Computed values

CuTiGe (Pnma) (DFT-r2SCAN optimised structure, b0 < a0 < c0) was studied in r2SCAN + spin-orbit coupling + Boltzmann transport with a constant mean free path (remark: not checked against measurements), where its transverse orbital magnetoresistance Δρ/ρ (averaged over three axes, with field times mean free path at 100 T nm) equals 2.4 %, its transverse orbital magnetoresistance Δρ/ρ (averaged over three axes, with field times mean free path at 1000 T nm) equals 57 %, its longitudinal orbital magnetoresistance Δρ/ρ (averaged over three axes, with field times mean free path at 100 T nm) equals 1.1 % and its longitudinal orbital magnetoresistance Δρ/ρ (averaged over three axes, with field times mean free path at 1000 T nm) equals 23 %.
Within harmonic transition-state theory on rev-vdW-DF2, the reaction AlH2* → AlH* + H* on Rh(111) (remark: this method missed its lab check on barriers) is found to have a log10 of the backward rate constant in s⁻¹ (300 °C, per site at unit coverages) of 12.7.
Within HSE06-D3(BJ)//r2SCAN+rVV10, the reaction SiCl2(g) + H* → SiHCl2* (insertion in a surface bond) at a surface C atom at a step's edge on 4H-SiC(0001) with bilayer steps and an adsorbed H layer (periodic surface cell, 2.62 nm²) (remark: not checked against measurements) is found to have an activation barrier (from the adsorbed state) of 2.19 eV, a transition-state energy (relative to the separated reactants) of 1.55 eV, a reverse barrier of 3.08 eV and an overall barrier (largest rise from any state to a later one) of 2.19 eV.
the reaction Ti(NH3)Br4* → Ti(NH3)Br3* + Br* on N/Ti-terminated TiN(100) was studied in harmonic transition-state theory on r2SCAN+rVV10//rev-vdW-DF2 (remark: the same calculation in rev-vdW-DF2 missed its lab check on barriers; a lower minimum than the products' lies just after the saddle), where its log10 of the backward rate constant in s⁻¹ (300 °C, per site at unit coverages) equals 10.0.
Within scalar-relativistic CCSD(T), the isolated neutral Y–Cs diatomic system (lowest potential curve found, separated-atom asymptote set to zero) (remark: not checked against measurements) is found to have an interaction energy (1.4 Å apart) of 69.62 eV, an interaction energy (1.5 Å apart) of 49.48 eV, an interaction energy (1.6 Å apart) of 35.52 eV, an interaction energy (1.8 Å apart) of 18.55 eV, an interaction energy (2 Å apart) of 9.590 eV and an interaction energy (2.2 Å apart) of 4.890 eV.
layered hexagonal (held flat) Al0.83Sc0.17N with Gd on 2.08% of the cation sites (stress-free, one quasi-random Al39Sc8GdN48 cell) was studied in r2SCAN+rVV10, where its volume per cation site equals 20.94 Å³ and its c/a ratio equals 1.255.
Within harmonic transition-state theory on RPBE//rev-vdW-DF2, the reaction RuH2(PF3)2* → RuH(PF3)2* + H* on Ru(0001) (remark: a ligand is bound by another atom than usual) is found to have a log10 of the forward rate constant in s⁻¹ (200 °C) of 12.2, a log10 of the forward rate constant in s⁻¹ (300 °C) of 12.4 and a log10 of the forward rate constant in s⁻¹ (400 °C) of 12.5.
the P63mc phase of ZnO incorporating 1.2×10²¹ H atoms per cm³ in place of 2.78% of its O atoms (periodically repeated neutral impurity with 3m point symmetry, at the pure host's r2SCAN lattice constants, SOC not included) was studied in LAK on r2SCAN geometries (remark: not checked against measurements; another form is close in energy, and other methods may prefer it), where its shift of the valence band edge on doping (aligned at the host's cores) equals -0.032 eV, its spectral weight kept by the valence band edge equals 88 %, its share of the valence band edge on H equals 0.0 %, its shift of the conduction band edge on doping (aligned at the host's cores) equals 0.178 eV, its spectral weight kept by the conduction band edge equals 95 % and its share of the conduction band edge on H equals 2.4 %.